Q: What does HSE06 on r2SCAN geometries give for a Ga atom (bonded to 4 O; 3.31 Å from the defect) at an O vacancy (charge 0; the missing O was bonded to 2 Ga and 1 Zn; nearest metals Ga at 1.5 Å, Ga at 1.6 Å, Zn at 3.3 Å, Ga at 3.3 Å and Ga at 3.5 Å) in non-crystalline Ga-Zn oxide of metal composition Ga:Zn = 2:1 (remark: such values missed their lab check; a learned potential made the glass)?
A: The quadrupole coupling C_Q of ⁷¹Ga is -13.6 MHz.